hexagonal Sc6AgTe2 (space group P-62m), Ag_Te×, 27 atoms per supercell
functional: OFR2
density of states N(E) averaged over approximately E_F ± 0.4 eV: 1.196 states/eV per atom

trigonal ordered Ba0.25Ca0.75Pd2 (space group P3m1), Y_Ca (next to 4 Ca and 12 Pd), 1 of 9 replaced
functional: r2SCAN+SOC
density of states N(E) averaged over approximately E_F ± 0.4 eV: 0.366 states/eV per atom

LaZn4 (space group Cmcm), (110) surface, 10.6 Å film
functional: HSE06
remark: doubtful: it includes the strain energy of another functional's geometry
γ_surf: 1.02 J/m²

orthorhombic Nb3SiN (space group Cmcm)
functional: MGGAC
density of states N(E) averaged over approximately E_F ± 0.2 eV: 0.396 states/eV per atom

orthorhombic Sc2InN3 (001) (space group Cmcm), 9.1 Å thick film
functional: HSE06
EA: 2.01 eV

tetragonal Ti5Rh4Pt (101) (space group P4/mmm), 5.7 Å thick film
functional: r2SCAN
density of states N(E) averaged over approximately E_F ± 0.2 eV: 1.113 states/eV per atom

rhombohedral Ru2CoNi2Al3 (space group R3m)
functional: PBEsol+DMFT
largest screened d-shell local moment in the paramagnetic phase: 1.741 μB
maximum equal-time d-shell moment: 1.952 μB

monoclinic SrLa5Au6 (space group C2/m), Ga_Au (next to 6 Au, 6 La and 2 Sr), 1 of 18 replaced
functional: PBEsol
remark: doubtful
substitution energy E_sub: 0.39 eV

Zr2GaC (space group R-3m), (11-20) surface, 9.9 Å film
functional: PBEsol
electron work function: 3.23 eV

tetragonal ScCo2BSi (100) (space group I4mm), 5.4 Å thick film
functional: r2SCAN
γ_surf: 2.66 J/m²

CaTlBr3, In_Ca in a sheet, 1 of 6 replaced
functional: r2SCAN+D4
EA: 4.32 eV

trigonal ordered Ta0.5Nb0.5C (space group P-3m1), B_C (next to 4 Nb and 1 Ta), 1 of 16 replaced
functional: SevenNet-l3i5 (machine-learned potential)
substitution energy E_sub: 0.86 eV

tetragonal ScZrRuCo (110) (space group P4mm), 9.0 Å thick film
functional: PBEsol+DMFT
largest screened d-shell local moment in the paramagnetic phase: 0.267 μB
maximum equal-time d-shell moment: 1.462 μB
ratio of the quasiparticle effective mass to the band mass: 1.207

tetragonal YScSb (100) (space group P4/nmm), 6.4 Å thick film
functional: HSE03
remark: doubtful: it includes the strain energy of another functional's geometry
γ_surf: 1.20 J/m²

Ta2Se3 (space group P21/m), (010) surface, 6.7 Å film
functional: PBEsol
γ_surf: 1.00 J/m²

L21 TaCo2Ga (110), 4.2 Å thick film
functional: HSE06
remark: doubtful: it includes the strain energy of another functional's geometry
γ_surf: 2.50 J/m²

stannite Ag2CdSnS4, P_S, 1 of 16 replaced
functional: r2SCAN
substitution energy E_sub: 1.61 eV

monoclinic Pd7Au5 (100) (space group C2/m), 6.4 Å thick film
functional: GAM
remark: doubtful: the average over energy may be far from the value at the Fermi level itself, and can even change the other way
density of states N(E) averaged over approximately E_F ± 0.2 eV: 1.290 states/eV per atom

BaCuAs (space group P213)
functional: HSE06
calculated band gap E_g: 1.42 eV

ZrTa2 (space group Fd-3m), neutral Zr vacancy, 24-atom cell
functional: HSE06
density of states N(E) averaged over approximately E_F ± 0.4 eV: 1.043 states/eV per atom

rhombohedral BaMg2Ag2Ga2 (10-11) (space group R-3m), 7.8 Å thick film
functional: r2SCAN+SOC
remark: doubtful: it includes the strain energy of another functional's geometry
γ_surf: 0.96 J/m²

rhombohedral AlBN2 (11-20) (space group R3m), 7.1 Å thick film
functional: LAK
EA: 2.34 eV

SrPd2Bi2 (space group P-1), Sb substituting for Bi (5-fold site), 1 in 12
functional: HSE06
density of states N(E) averaged over approximately E_F ± 0.4 eV: 0.380 states/eV per atom

tetragonal CaMg4Ag2 (001) (space group P42/mnm), 4.5 Å thick film
functional: LDA
remark: doubtful: it includes the strain energy of another functional's geometry
γ_surf: 1.03 J/m²